Simulation summary

## hexagonal Na2CuTiS4 (No. 187), substitutional vanadium impurity at the titanium site, on 1 of 4 sublattice sites
DFT-PBEsol results
remark: doubtful
average DOS within approximately ±0.4 eV of the Fermi level: 0.547 states/eV per atom

## tetragonal TiNbRu4Al2 (No. 123), Ga_Al defect (site 1 of 2), on 1 of 8 sublattice sites
DFT-PBEsol results
average DOS within approximately ±0.4 eV of the Fermi level: 0.623 states/eV per atom